Simulation summary

Formula	Space group	Case	Method	Remark	Result
hydroxylated ZrO2(-111) in the monoclinic phase, with 4.5 bridging OH/nm²	-	MoO2Cl2 adsorbed on a full inhibitor layer of bis(dimethylamino)dimethylsilane (bound by SiMe2(NMe2)2 + H* → SiC4H12N* + C2H7N; 2.3 per nm²), less one molecule per cell,, 1.33 nm² surface unit cell	HSE06-D3(BJ)//r2SCAN+rVV10	not checked against measurements	molecular adsorption energy (negative if bound) -3.01 eV
splitting of adsorbed SiIN(C(CH3)(NCH3))(CH3) into surface-bound SiI and N,N'-dimethylacetamidinate fragments on the CsCl-type RuSi(110) face terminated by both ruthenium and silicon	-	Me-amd: N,N'-dimethylacetamidinate	rev-vdW-DF2	not checked against measurements	reaction energy (each species adsorbed separately) 0.28 eV
adsorbed MoN(CO) on Mo(110)	-	-	rev-vdW-DF2	-	net Bader charge on the adsorbate -1.46 e; work function change on adsorption (one adsorbate per 1.12 nm²) -0.08 eV; highest harmonic wavenumber of the adsorbate 1526 cm-1
amorphous SiO2 with 4.1 OH per nm²	-	reaction O-H* + SiPh(OMe)3 → O-Si(OMe)3* + C6H6 (first ligand exchange), 1.45 nm² cell	ωB97M-V//r2SCAN+rVV10	not checked against measurements; one patch of a glass that a learned potential made	adsorption energy before reaction (negative if bound) -1.53 eV; reaction energy (from the separated reactants to the separated products) -2.02 eV; reaction energy (from the separated reactants to the separated products, at the best site found) -2.09 eV; reaction energy (from the separated reactants to the adsorbed products, before desorption) -2.30 eV; desorption energy of the gaseous product 0.29 eV
4H-SiC	-	v_C–F_C, 4H polytype, charge 0, spin 1/2, on the quasi-cubic site of C and the quasi-cubic site of C, about C1 symmetry, nucleus: Si with 4 C at 1.85 to 1.90 Å, 2.9 Å from the atom with the most spin	r2SCAN on HSE06 geometries	the isotropic part lacks core polarization	isotropic ²⁹Si hyperfine coupling a -29.5 MHz; axial ²⁹Si hyperfine coupling b (A∥ = a + 2b) -2.11 MHz
clean Ru(0001) surface	-	reaction CoCp(CO)2 → Co(C5H5)(CO)* + CO* (CoCp(CO)2 = dicarbonyl(cyclopentadienyl)cobalt) at a full inhibitor layer of bis(dimethylamino)dimethylsilane (bound by SiMe2(NMe2)2 → SiC6H17N2* + ½ H2; 1.9 per nm²), at a gas pressure of 10 Pa, in a 1.57 nm² simulation cell	transition-state theory on r2SCAN+rVV10	not checked against measurements; from a constrained structure, not a true saddle; the inhibitors move aside, over an unknown barrier; the rate leaves out the wait in a deeper state, so may be far too fast; the top may be a constrained point on the way into the layer; with estimated vibrations	log10 of the net rate per site in s⁻¹, ignoring competing reactions (150 °C) 1.0; log10 of the net rate per site in s⁻¹, ignoring competing reactions (250 °C) 0.5; log10 of the net rate per site in s⁻¹, ignoring competing reactions (350 °C) 0.3
substitutional Ta on the W site next to Se vacancy in freestanding 2H-WSe2 monolayer	-	-	r2SCAN+rVV10	such values missed their lab check	transition level above valence band (0/-1) 0.46 eV; transition level below conduction band (0/-1) 1.24 eV; transition level relative to the vacuum level (0/-1) -4.88 eV
fluorine substituting for oxygen in amorphous indium gallium zinc oxide (In:Ga:Zn = 1:3:6)	-	site: O, original neighbors: Zn 1.92 Å, Zn 1.97 Å, Ga 2.03 Å, In 2.23 Å	HISS	a learned potential made the glass; not checked against measurements; one site in one model; a lower form of another sort isn't counted	reaction energy of filling the O vacancy (negative if favourable) (from ½F2, charge 0 when empty and +1 when filled, Fermi level at the conduction band minimum) -4.11 eV
gas-phase dissociation Ni(MeCp)2 → Ni(MeCp) + MeCp	-	-	ωB97M-V//ωB97X-D3(BJ)	not checked against measurements	bond dissociation energy at 0 K 3.42 eV
a-TiO2 with an OH site density of 4.1 sites/nm²	-	reaction O-H* + Mo(PhEt)2 → O-Mo(PhEt)(PhEt·H)* (Mo(PhEt)2 = bis(ethylbenzene)molybdenum), 1.46 nm² surface unit cell	optB88-vdW//r2SCAN+rVV10	r2SCAN+rVV10 missed its lab check on barriers; a lower path may exist; a spin crossing wasn't calculated; a structure isn't fully relaxed; an electron probably moves on adsorption; its electronic state is in doubt; one patch of a glass that a learned potential made; the adsorbed molecule is an ion; the path was followed in a higher electronic state	activation barrier (from the adsorbed state) 1.43 eV
β-Ga2O3	C2/m, monoclinic	migration of the C_O–v_O pair, path: the lowest for long-range travel along one line, charge 0	HSE06	a rival form or path lies close; not checked against measurements	migration volume (positive if pressure raises the barrier) -9.1 Å³; slope of the migration barrier with tensile biaxial strain in the (001) plane 368 meV/%; slope of the migration barrier with tensile strain under uniaxial stress along [100] 297 meV/%
S on the Si site at the (114)[1-10] symmetric tilt grain boundary in C11b MoSi2	-	1 solute atom per 0.81 nm²	PBEsol	not checked against measurements; the fracture surfaces are metastable	Rice-Wang change in the work of separation per solute atom (negative if embrittling) (solute at its most stable site on either fracture surface) -1.62 eV